freestanding (100)-oriented cubic Fm-3m ZrO₂ thin film with a thickness of 6 cation layers, H₂O uptake: 1 per 26 Å² per face / one-shot HSE06 on r2SCAN+rVV10 orbitals and geometries (remark: not checked against measurements) / energy of the crystal that it was cut from relative to the bulk monoclinic (P21/c) phase: 174.4 meV per cation
a free-standing (011) film of 8 cation layers cut from polar orthorhombic (Pca21) HfO2, polar axis c, bare / r2SCAN on r2SCAN+rVV10 geometries (remark: not checked against measurements) / energy of the crystal that it was cut from relative to the bulk monoclinic (P21/c) phase: 61.7 meV per cation
a free-standing (101) film of 8 cation layers cut from polar orthorhombic (Pca21) Hf0.5Zr0.5O2, polar axis c, Hf and Zr in alternate planes, with 1 NH3 taken up on each face per 37 Å² cell / one-shot HSE06 on r2SCAN+rVV10 orbitals and geometries (remark: not checked against measurements) / energy of the crystal that it was cut from relative to the bulk monoclinic (P21/c) phase: 66.1 meV per cation